According to r2SCAN, Ba$_{4}$Ga$_{3}$Ge (Pmm2) has a cell volume per atom of 34.9 A^3/atom.
At the HSE06 level, MgGeP2 (I-42d) (+2% biaxial strain in the (001) plane) shows a cell volume per atom of 22.2 A^3/atom.
According to LDA, MoTaS4 (Pmmn) has a cell volume per atom of 17.5 A^3/atom.
At the HSE06 level, Mg3Al2P4 (C2/c) (at 6 GPa) shows a cell volume per atom of 18.1 A^3/atom.
At the PBEsol level, antiperovskite Ti$_{3}$AlN (uniaxial strain ε = +1.2% along [001]) shows a cell volume per atom of 13.7 A^3/atom.
At the PBEsol level, Pt$_{4}$AuZn$_{3}$ (I4/mmm) shows a cell volume per atom of 14.6 A^3/atom.
According to r2SCAN, YV2O6 (P-31m) has a cell volume per atom of 11.5 A^3/atom.
At the PET-MAD-S 1.6 (machine-learned potential) level, Ag$_{5}$Li$_{3}$ (P4/mmm) ((110) biaxial strain, ε = -1%) shows a cell volume per atom of 17.5 A^3/atom.